Simulation summary

Al2GaN3 (Imm2, No. 44), -0.75% strain applied along the [001] axis by r²SCAN => mean atomic volume 11 Å3/atom
Al2Sr3O6 (I4/mmm, No. 139), biaxially strained by +0.8% in the (001) plane by r²SCAN => calculated band gap 2.6 eV [experiment: unstrained Al2Sr3O6 (Pa-3): band gap 6.3 eV]
Mn2N (P63/mmc, No. 194), biaxially strained by +1.2% in the (0001) plane by HSE12s => calculated band gap 0.0 eV
delta1-MoN by PET-MAD-S 1.6 (machine-learned potential) (remark: without LO-TO splitting) => highest phonon wavenumber at q = 0 (without LO–TO splitting) 392 1/cm